Calculated properties

According to r²SCAN+rVV10, the band of the O-H stretch of weakly hydrogen-bonded OH bonded to Si (the lower in wavenumber of 2 such; 4 modes per cell) at the reacting site after the step O-SiMe3* + BCl3 → O-BCl2* + SiMe3Cl (earlier: SiMe3(NMe2) binds at O-H and loses NMe2 as HNMe2) on hydroxylated (101) face of α-cristobalite SiO2 with 4.9 OH nm⁻² present as single silanols (computational cell 1.6 nm² in area) (remark: the product may have lower forms) has a mean internuclear distance r of the bonds taking part in the stretch of 0.965 Å, a k∥ (Cartesian, interatomic, along the bond) of 48.3 eV/Å² and a H···Cl/O hydrogen-bond distance of 2.48 Å.